Relaxed structures from a DFT study of these cases:
- interstitial Br in Al (Fm-3m)
- a neutral Al vacancy in Al (Fm-3m)
- Br trapped at a vacancy in Al (Fm-3m)
- Br migration by the interstitial mechanism in Al (Fm-3m)

They can include metastable forms, forms that only their symmetry keeps from distorting, and reference structures, such as a clean host or a free molecule. Many lattices were held, and may come from another functional. Learned potentials proposed many of the starting structures, and made any amorphous part.

A supercell (108 Al and 1 Br atoms), relaxed in r2SCAN:
109
Lattice="0 0 11.9586 11.9586 0 0 0 11.9586 0" pbc="T T T"
Al 0.001 0.001 0.001
Al 5.979 5.978 0.001
Al 4.334 1.65 1.639
Al 1.644 4.336 1.637
Al 7.981 1.989 1.99
Al 11.929 1.995 1.995
Al 6.011 3.985 1.996
Al 9.958 3.99 1.989
Al 3.986 6.01 1.996
Al 7.989 5.981 1.985
Al 11.825 6.115 1.986
Al 1.99 7.98 1.99
Al 5.982 7.988 1.985
Al 9.93 8.009 1.981
Al 8.007 9.932 1.982
Al 11.957 9.949 1.985
Al 3.991 9.956 1.99
Al 6.111 11.827 1.986
Al 1.996 11.928 1.995
Al 9.95 11.956 1.985
Br 2.988 2.99 2.993
Al 6.01 1.995 3.984
Al 9.957 1.988 3.99
Al 7.982 3.991 3.991
Al 11.931 3.983 3.984
Al 1.997 6.008 3.985
Al 9.952 5.981 3.994
Al 6.116 6.115 3.993
Al 3.991 7.981 3.991
Al 8.009 8.009 3.999
Al 11.957 7.986 3.994
Al 9.929 9.929 3.999
Al 1.989 9.957 3.991
Al 5.981 9.952 3.993
Al 11.821 11.82 3.993
Al 3.985 11.929 3.984
Al 7.986 11.957 3.993
Al 1.643 1.639 4.334
Al 4.338 4.335 4.333
Al 5.979 0.001 5.978
Al 3.985 1.996 6.01
Al 7.987 1.986 5.981
Al 1.997 3.983 6.009
Al 9.952 3.994 5.981
Al 0.001 5.978 5.978
Al 8.011 6.012 6.012
Al 1.987 7.986 5.981
Al 6.012 8.011 6.012
Al 9.97 7.969 5.99
Al 11.927 9.927 6.013
Al 3.994 9.952 5.981
Al 7.97 9.969 5.99
Al 9.928 11.926 6.012
Al 11.826 1.986 6.114
Al 6.113 3.993 6.114
Al 3.994 6.113 6.114
Al 1.987 11.824 6.116
Al 1.99 1.989 7.981
Al 5.981 1.985 7.987
Al 9.931 1.981 8.008
Al -0.001 3.994 7.987
Al 3.991 3.99 7.982
Al 8.008 3.998 8.007
Al 1.986 5.981 7.987
Al 6.013 6.012 8.011
Al 9.97 5.989 7.969
Al 3.999 8.008 8.008
Al 7.985 7.985 7.985
Al 11.949 7.969 7.969
Al 1.982 9.93 8.008
Al 5.99 9.969 7.969
Al 9.954 9.953 7.985
Al 7.97 11.948 7.97
Al 11.927 11.926 8.011
Al 3.995 11.957 7.987
Al 8.01 1.981 9.929
Al 11.957 1.985 9.95
Al 9.929 3.999 9.928
Al 11.926 6.012 9.927
Al 1.981 8.009 9.929
Al 3.999 9.929 9.929
Al 6.013 11.926 9.928
Al 3.992 1.988 9.958
Al 1.989 3.99 9.958
Al 5.982 3.994 9.951
Al 3.995 5.981 9.95
Al 7.97 5.99 9.969
Al 5.99 7.97 9.969
Al 9.954 7.984 9.953
Al 7.985 9.953 9.953
Al 11.948 9.969 9.969
Al 9.969 11.947 9.969
Al 1.987 11.956 9.951
Al 6.119 1.986 11.824
Al 11.82 3.993 11.821
Al 1.988 6.118 11.823
Al 3.994 11.821 11.826
Al 1.996 1.994 11.928
Al 3.986 3.985 11.928
Al 9.928 6.013 11.925
Al 7.97 7.97 11.948
Al 11.926 8.01 11.925
Al 6.014 9.928 11.926
Al 9.969 9.968 11.948
Al 8.011 11.925 11.926
Al 9.95 1.984 11.956
Al 7.989 3.995 11.957
Al 3.996 7.988 11.957
Al 1.986 9.95 11.957

A supercell (107 Al and 1 Br atoms), relaxed in r2SCAN:
108
Lattice="0 0 11.9586 11.9586 0 0 0 11.9586 0" pbc="T T T"
Al 3.964 0 0.002
Al 7.997 0.001 -0.001
Al 9.898 2.063 0.002
Al 0 3.963 0
Al 4 3.998 0
Al 7.959 3.999 0
Al 1.987 5.979 -0.001
Al 5.979 5.979 0
Al 9.971 5.979 -0.001
Al 0 7.996 0
Al 4 7.958 0
Al 7.959 7.957 0
Al 2.065 9.894 0.001
Al 5.981 9.971 -0.001
Br 11.956 11.942 0.01
Al 5.981 -0.001 1.988
Al 4.008 2.003 2.003
Al 7.95 2.004 2.004
Al 2.004 4.008 2.003
Al 5.979 3.992 2
Al 9.955 4.009 2.004
Al 0 5.979 1.987
Al 3.994 5.979 2
Al 7.966 5.978 2
Al 2.004 7.95 2.002
Al 5.98 7.965 2
Al 9.956 7.95 2.003
Al 4.01 9.955 2.003
Al 7.952 9.954 2.002
Al 2.064 -0.001 2.066
Al 9.893 -0.001 2.064
Al 0.004 2.063 2.062
Al 0 9.893 2.067
Al 4.001 -0.001 3.999
Al 7.959 -0.001 4
Al 11.957 0.001 3.964
Al 2.005 2.004 4.008
Al 5.979 2 3.993
Al 9.955 2.004 4.008
Al 0 3.999 3.999
Al 3.998 3.997 3.998
Al 7.96 3.997 3.997
Al 1.999 5.978 3.992
Al 5.979 5.979 3.997
Al 9.959 5.979 3.993
Al 0 7.957 4
Al 3.996 7.961 3.997
Al 7.961 7.96 3.997
Al 2.004 9.954 4.007
Al 5.98 9.958 3.992
Al 9.955 9.955 4.007
Al 5.979 -0.001 5.98
Al 9.972 -0.001 5.979
Al 0 1.988 5.978
Al 3.993 1.999 5.98
Al 7.966 1.999 5.979
Al 1.999 3.992 5.979
Al 5.979 3.996 5.979
Al 9.96 3.993 5.98
Al 0 5.978 5.98
Al 3.998 5.979 5.979
Al 7.961 5.979 5.979
Al 1.999 7.966 5.979
Al 5.979 7.96 5.979
Al 9.959 7.965 5.979
Al 0 9.97 5.977
Al 3.993 9.958 5.979
Al 7.967 9.959 5.98
Al 1.987 11.957 5.977
Al 9.955 2.004 7.949
Al 2.003 9.955 7.95
Al 0 0 7.995
Al 3.999 -0.001 7.959
Al 7.96 -0.001 7.958
Al 2.003 2.002 7.95
Al 5.98 1.999 7.965
Al 0 3.998 7.959
Al 3.997 3.996 7.961
Al 7.961 3.997 7.96
Al 1.999 5.979 7.965
Al 5.979 5.979 7.96
Al 9.96 5.978 7.965
Al 0 7.959 7.959
Al 3.997 7.961 7.962
Al 7.962 7.961 7.962
Al 5.978 9.959 7.966
Al 9.956 9.955 7.952
Al 2.063 -0.001 9.898
Al 9.897 -0.001 9.894
Al 11.957 2.061 9.898
Al 0.004 9.896 9.894
Al 5.979 -0.001 9.971
Al 4.01 2.003 9.954
Al 7.953 2.003 9.955
Al 2.003 4.008 9.954
Al 5.979 3.992 9.959
Al 9.955 4.008 9.955
Al 0 5.979 9.971
Al 3.993 5.978 9.959
Al 7.966 5.979 9.958
Al 2.003 7.951 9.955
Al 5.979 7.965 9.959
Al 9.956 7.951 9.955
Al 4.007 9.954 9.955
Al 7.951 9.954 9.955
Al 5.98 1.987 11.957
Al 2.062 2.062 11.955
Al 9.893 9.893 11.956
